Computed values

Within r²SCAN molecular dynamics, the recoil ejection of Mo from the surface of Mo(110) without adsorbates (8.041 eV of kinetic energy imparted along the outward normal to the outermost Mo, bound to the surface by 10 Mo–Mo bonds, 0.84 nm² supercell at 0 K, one MD run) is found to have a restoring force on Mo at 138.38 fs of 0.91 eV/Å, a restoring force on Mo at 174.38 fs of 0.48 eV/Å and a restoring force on Mo at 216.38 fs of 0.24 eV/Å.